compound  space group  theory  net magnetization [μ_B/atom]
NaAgF2  R-3m, rhombohedral  r2SCAN+rVV10  0.00
Tl2Sn2Te3  R-3m, rhombohedral  r2SCAN+rVV10  0.00
(NO2)7Pd(NO)(PF6)8  Cm, monoclinic  HSE06+D3  0.00
Ge2S3  R-3, rhombohedral  optB86b-vdW  0.00
NaH2S3  P1, triclinic  r2SCAN+rVV10  0.00
Ni4Ga3Ge4  R-3m  r2SCAN  0.00
silver tantalate  R-3c, rhombohedral  r2SCAN  0.00
Mg4RuBr4Cl6  C2/m, monoclinic  r2SCAN+rVV10  0.00